| Crystal | Symmetry | Case | Method | Remark | Result | measured |
|---|---|---|---|---|---|---|
| wurtzite-stannite SnHgAg₂Se₄ | - | Si-on-Sn substitution (SiSn), 1/4 substitution | WC | doubtful: it includes the strain energy of another functional's geometry | substitution energy -0.2 eV | - |
| MnGa₂O₄ (manganese gallate) | C2/m | (010) surface plane, 7.5 Å thick layer | BEEF-vdW | not the ground state | maximum spin magnetic moment on a single atom 4.512 Bohr magnetons | - |
| Sn₃Hg₂CdAg₆S₆Se₆ | P1 | - | PET-OMAD-S (machine-learned potential) | - | E_form -0.2 eV atom⁻¹ | - |
| Rh₄FeZrMg₂ | P4/mmm | Li-on-Mg substitution (LiMg) (site 1 of 2), 1/8 substitution | r²SCAN+rVV10 | - | D(E) averaged from about 0.4 eV below to about 0.4 eV above EF 0.327 states/eV per atom; spin polarization ratio near the Fermi energy -0.87 %; total spin magnetic moment of the cell 17.07 Bohr magnetons; maximum spin magnetic moment on a single atom 3.483 Bohr magnetons | - |
| Cd2Cu3Si | P63/mmc | - | HSE03 | doubtful | D(E) averaged from about 0.4 eV below to about 0.4 eV above EF 0.183 states/eV per atom | - |
| Ta₂O₅ (tantala) | Pmmn | - | r²SCAN0 | - | computed largest Eg near the Fermi energy 4.964 eV; computed ε(lowest unoccupied) − ε(highest occupied) 4.964 eV | Ta2O5 (phase not stated): band gap 3.9 eV |
| CoBaTe₂O₈ | C2/m | (100) surface plane, 4.2 Å thick layer | r²SCAN+rVV10 | - | maximum spin magnetic moment on a single atom 0.753 Bohr magnetons | - |
| Cr₄TaTi | F4̄3m | neutral Ti vacancy (VTi), supercell of 24 atoms | DFT-LDA | - | D(E) averaged from about 0.4 eV below to about 0.4 eV above EF 0.850 states/eV per atom | - |
| Zn₂CuP₂O₈ | P1̄ | neutral Zn vacancy (VZn), 26-atom cell, μi = μi(pure element) | AM05 | doubtful: it includes the strain energy of another functional's geometry | E_f 4.9 eV | - |
| WCuBa₂O₆ | I4/mmm | neutral O vacancy (VO) (6-fold site), supercell of 30 atoms | HSE | doubtful | computed largest Eg near the Fermi energy 1.398 eV | - |
| BaPd5Ga2 | Immm | Au substituting for Pd (9-fold site), 1 in 20 | HSE | - | D(E) averaged from about 0.4 eV below to about 0.4 eV above EF 0.274 states/eV per atom | - |
| NiMn₃ | I4/mmm | - | GGA-PBEsol | doubtful | bulk modulus K 195 GPa | - |
| TiTaW | P3m1 | - | GGA-PBEsol | - | elastic tensor component C13 148.9 GPa; elastic tensor component C33 299.5 GPa; elastic tensor component C44 84.14 GPa; Poisson's ratio (Hill) 0.340; longitudinal wave velocity of the polycrystalline aggregate 4.673 km/s; isotropic aggregate VS 2.300 km/s | - |
| Co₂Ru₃ | P3̄m1 | (101̄0) surface plane, 9.1 Å thick layer | r²SCAN | - | D(E) averaged from about 0.2 eV below to about 0.2 eV above EF 1.032 states/eV per atom; spin polarization ratio near the Fermi energy -1.44 %; maximum spin magnetic moment on a single atom 2.067 Bohr magnetons | - |
| Al₂Ga₅PAs₆ | I4̄m2 | neutral P-on-As antisite (PAs) (site 2 of 3), supercell of 28 atoms | HSE | - | computed largest Eg near the Fermi energy 1.743 eV; computed ε(lowest unoccupied) − ε(highest occupied) 1.743 eV | - |
| ordered In₀.₆Ga₀.₄P | C2 | (100) surface plane, 4.5 Å thick layer | GGA-PBEsol | doubtful | vacuum work function 4.4 eV | - |
| V₂Sc₂O₇ | C2/m | (010) surface plane, 4.4 Å thick layer | HSE | - | electron affinity (EA) 2.0 eV | - |
| In₂AuLa₃Mg₃ | P6̄2m | (101̄0) surface plane, 13.3 Å thick layer | HSE03 | doubtful: it includes the strain energy of another functional's geometry | γ_surf 1.0 J/m2 | - |
| PbCoO₆At | P312 | (112̄0) surface plane, 7.8 Å thick layer | r²SCAN | - | mean nearest-neighbour distance 1.898 Å; vertical distance between the film's topmost and bottommost nuclei 7.064 Å; minimum atomic pair distance r_min 1.639 Å | - |
| ZnCo₃ | P4/mmm | (110) surface plane, 8.9 Å thick layer | SOGGA | - | vacuum work function 4.7 eV | - |
| In4GaAs4N | I4/m | - | PET-MAD-S 1.6 (machine-learned potential) | - | E_form 0.0 eV atom⁻¹ | - |
| Ni₈YCa₃ | Cm | neutral Ca vacancy (VCa) (next to 3 Ca, 12 Ni and 1 Y), 36-atom cell, μi = μi(pure element) | HSE | doubtful: it includes the strain energy of another functional's geometry | E_f 0.2 eV | - |
| MoBi₆O₁₂ | R3̄ | S-on-O substitution (SO) (next to 2 Bi), 1/24 substitution | r²SCAN+rVV10 | doubtful: it includes the strain energy of another functional's geometry | substitution energy 3.1 eV | - |
| Zn₄AgAu₃ | R3̄m | (112̄0) surface plane, 11.0 Å thick layer | GGA-PBEsol | doubtful | D(E) averaged from about 0.2 eV below to about 0.2 eV above EF 0.341 states/eV per atom | - |